Within harmonic transition-state theory on r2SCAN+rVV10//rev-vdW-DF2, the reaction Ru(Me-amd)* + H* → Ru* + HMe-amd* on Ru(10-11) (HMe-amd: N,N'-dimethylacetamidine, Me-amd: N,N'-dimethylacetamidinate) (remark: the same calculation in rev-vdW-DF2 missed its lab check on barriers; the saddle is only one stage's, and another may be higher; DFT didn't follow the whole path) is found to have a log₁₀(k_1/s⁻¹), forward step, per site with θ = 1 for each adsorbed reactant, T = 200 °C of -5.4, a log₁₀(k_1/s⁻¹), forward step, per site with θ = 1 for each adsorbed reactant, T = 300 °C of -2.1, a log₁₀(k_1/s⁻¹), forward step, per site with θ = 1 for each adsorbed reactant, T = 400 °C of 0.2 and a log10 of the reverse reaction rate per site in s⁻¹ at unit coverages and 300 °C of 1.4.
Si–Si bond cleavage by aqueous OH⁻ at the (100)-like Si(OH)₂-Si edge site of the H-terminated Si10 cage cluster (3 added explicit waters, c(etchant) = 1 mol/L, along the associative path) was studied in ωB97M-V/SMD//B3LYP-D4 (remark: this method missed its lab check), where its free energy of the pre-reaction complex with respect to the isolated reactants at 25 °C equals -23.7 kJ/mol, its Gibbs energy of activation Δ‡G for TS1 measured from the isolated reactants (formation of the Si-O bond, 25 °C) equals 37.4 kJ/mol, its G(first intermediate, adduct) − G(separated reactants) at 25 °C equals -0.3 kJ/mol, its free energy of intermediate 2, with the bond cleaved and a new group on the centre, relative to the isolated reactants at 25 °C equals -42.0 kJ/mol, its ΔG(TS3, H transfer) vs. separated reactants at 25 °C equals -24.9 kJ/mol and its product-complex free energy at 25 °C, referenced to the free reactants equals -108.8 kJ/mol.
The reaction O(surface) + 2 HF(g) → 2 F(surface) + H2O(g) on F-substituted a-Al₂O₃ (initially bare, 0.9 O nm⁻² replaced, 2 F for each) (1.11 nm² surface cell) was studied in rev-vdW-DF2//r2SCAN+rVV10 (remark: not checked against measurements; a rebuilt layer, which a real surface needn't reach; one patch of a glass that a learned potential made; the slab may be too thin), where its mean reaction energy between zero coverage and this coverage equals -2.90 eV.
Within r2SCAN meta-GGA, an In atom (bonded to 6 O; 2.60 Å from the defect) at interstitial H (charge +1; as a hydroxyl; nearest metals Ga at 2.5 Å, Ga at 2.6 Å, In at 2.6 Å, In at 2.7 Å and In at 2.7 Å) in a-InGaZnO₄ (cooling rate 3 K/ps) (remark: not checked against measurements; a learned potential made the glass; without the cell's charged background, about 0.2 eV higher per unit of positive charge; with the core hole its sign may differ) is found to have an initial-state In 1s core-level binding energy shift relative to the In average in the defect-free film of -0.23 eV and an initial-state In 1s core-level binding energy shift relative to the same atom in the defect-free structure of 0.26 eV.
Within B2GP-PLYP-D3(BJ)//ωB97X-D3(BJ), the gas-phase dissociative electron attachment e⁻ + WF6(NMe3) → WF6⁻ + NMe3 (remark: not checked against measurements) is found to have a minimum energy thermochemically required for the reaction at 0 K of -2.50 eV.
Within scalar-relativistic r2SCAN, a single gas-phase pair of neutral Kr and Ba atoms (vs. E_cm, classical scattering on the repulsive part of V(r), lowest state found) (remark: not checked against measurements) is found to have a momentum transfer cross-section σ_mt at a collision energy of 100 eV of 6.03 Å², a momentum transfer cross-section σ_mt at a collision energy of 300 eV of 3.56 Å², a momentum transfer cross-section σ_mt at a collision energy of 1000 eV of 1.87 Å² and a momentum transfer cross-section σ_mt at a collision energy of 3000 eV of 0.981 Å².
Within RPBE ΔSCF on r2SCAN+rVV10 geometries, a Co atom (in C6H5CoO; bonded to 6 C, and to 2 Mo of the surface) of the adsorbed product of the step CoCp(CO)2 → Co(C5H5)(CO)* + CO* on pristine molybdenum (110) substrate (adsorbed at a surface density of 0.89 × 10¹⁴ per cm²) (remark: its lab check passed, but had no case like this; its calibration, in a metal, may not carry over; the product may have lower forms; less sure for a transition metal in a compound) is found to have a Co 2p3/2 binding energy (referenced to the Fermi level, calibrated to one measured line) of 778.87 eV.
An O atom (in ClMoO2; bonded to Mo, and to Ti of the surface) of the adsorbed product of the step MoO2Cl2 → MoO2Cl* + Cl* on clean anatase TiO₂(101) surface (adsorbed at a surface density of 0.86 × 10¹⁴ per cm²) was studied in r2SCAN+rVV10 (remark: the product may have lower forms), where its bonded O–Mo distance equals 1.75 Å, its bond length between adsorbate O and surface Ti equals 2.13 Å and its Δz above the uppermost heavy atom of the adsorbate-free surface equals 1.2 Å.